Simulation summary

According to GGA-PBEsol, Ga2SeTe2 [Cc, no. 9] (-0.5% equibiaxial strain in (010)) (remark: doubtful) has a mean electronic relative permittivity of 10.01 and a long-wavelength refractive index (mean over directions) of 3.163.